Computed values

AM05 run on TlKH4N2 [Pm] (remark: doubtful: it includes the strain energy of another functional's geometry) finished: heat of formation = -0.1 eV atom⁻¹
PBE+D2 run on SbB5P6 [Amm2] finished: theoretical bandgap = 0.0 eV
DFT (PBE) run on NiPtGe2 [Pmc21], (001) in-plane biaxial strain of -0.8% finished: maximum first-shell Ge–neighbour separation r_max = 2.953 Å, lattice strain perpendicular to the (001) planes = 0.905 %
DFT (PBEsol) run on Nb3Ta3C2S4 [P-3m1] finished: volume = 14 A^3/atom
DFT (PBEsol) run on NiTi2 [Fd-3m], +1.2% [001] uniaxial strain finished: ρ = 5.917 g/cc, average nearest-neighbour interatomic distance = 2.504 Å, shortest center-to-vertex distance in the Ti coordination polyhedron = 2.444 Å, maximum first-shell Ti–neighbour separation r_max = 2.988 Å, mean transverse strain ε_trans = -0.472 %
DFT (PBEsol) run on fcc palladium finished: DOS near E_F (about ±0.2 eV) = 2.136 states/eV per atom, Fermi velocity averaged over the Fermi surface = 2.967 10⁵ m/s, polycrystalline shear modulus in the Voigt-Reuss-Hill approximation = 51.42 GPa, Young's modulus (Voigt–Reuss–Hill average) = 142.4 GPa, C11 = 245.6 GPa, C12 = 186.8 GPa [measured: shear modulus = 50 GPa (fcc, 293 K), Young's modulus = 121 GPa (fcc, 293 K, dynamic), C11 = 222.13 GPa (single crystal, 293 K, ultrasonic), C12 = 176 GPa (cubic, single crystal, 298 K, adiabatic)]
DFT (PBE) run on Ti2ZrBa3O9 [Pmm2], (001) in-plane biaxial strain of +3.6% (remark: doubtful) finished: m_h* (harmonic average over directions) = 1.342 m_0
r2SCAN+rVV10 run on Cs2AgBiBr6 [Fm-3m], -2.4% biaxial strain in the (001) plane, other dimensions held finished: theoretical bandgap = 1.4 eV [measured: unstrained Cs2AgBiBr6 (double perovskite, Fm-3m): band gap = 1.95 eV]